Compound & Symmetry & Case & Method & Magnetic moment per atom [μ_B/atom] \\
\hline
Al$_{3}$Co$_{2}$Ti & P4/mmm & (110) surface, 4.0 Å film & r2SCAN & 0.47 \\